Simulation summary

Formula; Symmetry; Method; Result
RbPtTe; P2_13; DFT (r2SCAN); B_0 44 GPa
RhPtAs; P-62m; DFT (r2SCAN); "volumetric mass density 13.74 g/cm^3; decomposition energy ΔE_d (compound minus competing phases) 98 meV atom⁻¹; E_coh 4.98 eV atom⁻¹; density of states at the Fermi level 0.28 per eV per atom"